Calculated properties

At the PBEsol level, Si: silicon with 1 As and 3 Si added, in charge state +2, structure 74e868 shows an energy relative to the initial configuration of -0.96 eV.